Simulation summary

Formula & Symmetry & Method & Result \\
\hline
luzonite-type In0.75Ga0.25As & P-43m & r2SCAN+rVV10 & average linear coefficient of thermal expansion (CTE) at 100 K 2.6 ppm/K; average linear coefficient of thermal expansion (CTE) at 200 K 5.0 ppm/K; average linear coefficient of thermal expansion (CTE) at 300 K 5.6 ppm/K; average linear coefficient of thermal expansion (CTE) at 400 K 5.9 ppm/K; average linear coefficient of thermal expansion (CTE) at 500 K 6.0 ppm/K; average linear coefficient of thermal expansion (CTE) at 700 K 6.1 ppm/K \\
Ta5Ge3 & I4/mcm & r²SCAN & average linear coefficient of thermal expansion (CTE) at 100 K 5.4 ppm/K; average linear coefficient of thermal expansion (CTE) at 200 K 7.1 ppm/K; average linear coefficient of thermal expansion (CTE) at 300 K 7.6 ppm/K; average linear coefficient of thermal expansion (CTE) at 400 K 7.8 ppm/K; average linear coefficient of thermal expansion (CTE) at 500 K 7.9 ppm/K; average linear coefficient of thermal expansion (CTE) at 700 K 8.0 ppm/K \\
V3S4 & P63/m & r²SCAN & average linear coefficient of thermal expansion (CTE) at 1000 K 13.8 ppm/K; average linear coefficient of thermal expansion (CTE) at 1300 K 13.9 ppm/K \\
chalcopyrite ZnGeAs2 & I-42d & r²SCAN & average linear coefficient of thermal expansion (CTE) at 1000 K 7.9 ppm/K; average linear coefficient of thermal expansion (CTE) at 1300 K 7.9 ppm/K \\
Li4Ta3NbO12 & R3 & r²SCAN & average linear coefficient of thermal expansion (CTE) at 200 K 9.1 ppm/K; average linear coefficient of thermal expansion (CTE) at 300 K 11.6 ppm/K; average linear coefficient of thermal expansion (CTE) at 400 K 12.7 ppm/K; average linear coefficient of thermal expansion (CTE) at 500 K 13.3 ppm/K; average linear coefficient of thermal expansion (CTE) at 700 K 13.9 ppm/K; average linear coefficient of thermal expansion (CTE) at 1000 K 14.2 ppm/K \\
L10 FeNi & P4/mmm & r²SCAN & average linear coefficient of thermal expansion (CTE) at 100 K 7.6 ppm/K; average linear coefficient of thermal expansion (CTE) at 200 K 11.9 ppm/K; average linear coefficient of thermal expansion (CTE) at 300 K 13.1 ppm/K; average linear coefficient of thermal expansion (CTE) at 400 K 13.7 ppm/K; average linear coefficient of thermal expansion (CTE) at 500 K 14.0 ppm/K; average linear coefficient of thermal expansion (CTE) at 700 K 14.3 ppm/K \\
YRh4B4 & P42/nmc & r²SCAN & average linear coefficient of thermal expansion (CTE) at 100 K 3.9 ppm/K; average linear coefficient of thermal expansion (CTE) at 200 K 6.6 ppm/K; average linear coefficient of thermal expansion (CTE) at 300 K 8.0 ppm/K; average linear coefficient of thermal expansion (CTE) at 400 K 8.7 ppm/K; average linear coefficient of thermal expansion (CTE) at 500 K 9.0 ppm/K; average linear coefficient of thermal expansion (CTE) at 700 K 9.4 ppm/K \\
thiospinel CoRh2S4 & Fd-3m & r²SCAN & average linear coefficient of thermal expansion (CTE) at 100 K 2.1 ppm/K; average linear coefficient of thermal expansion (CTE) at 200 K 4.7 ppm/K; average linear coefficient of thermal expansion (CTE) at 300 K 5.7 ppm/K; average linear coefficient of thermal expansion (CTE) at 400 K 6.1 ppm/K; average linear coefficient of thermal expansion (CTE) at 500 K 6.3 ppm/K; average linear coefficient of thermal expansion (CTE) at 700 K 6.5 ppm/K \\
cubic antiperovskite Sr3SnO & - & r2SCAN+rVV10 & average linear coefficient of thermal expansion (CTE) at 100 K 10.7 ppm/K; average linear coefficient of thermal expansion (CTE) at 200 K 13.7 ppm/K; average linear coefficient of thermal expansion (CTE) at 300 K 14.6 ppm/K; average linear coefficient of thermal expansion (CTE) at 400 K 15.0 ppm/K; average linear coefficient of thermal expansion (CTE) at 500 K 15.1 ppm/K; average linear coefficient of thermal expansion (CTE) at 700 K 15.3 ppm/K \\
cristobalite-type BAsO4 & I-4 & r²SCAN & average linear coefficient of thermal expansion (CTE) at 1000 K 8.3 ppm/K; average linear coefficient of thermal expansion (CTE) at 1300 K 8.5 ppm/K \\
ordered Sn0.125Ge0.875Te & R3m & r2SCAN+rVV10 & average linear coefficient of thermal expansion (CTE) at 1000 K 13.9 ppm/K \\
EuIrSi3 & I4mm & r²SCAN & average linear coefficient of thermal expansion (CTE) at 100 K 5.6 ppm/K; average linear coefficient of thermal expansion (CTE) at 200 K 8.7 ppm/K; average linear coefficient of thermal expansion (CTE) at 300 K 9.8 ppm/K; average linear coefficient of thermal expansion (CTE) at 400 K 10.2 ppm/K; average linear coefficient of thermal expansion (CTE) at 500 K 10.5 ppm/K; average linear coefficient of thermal expansion (CTE) at 700 K 10.7 ppm/K \\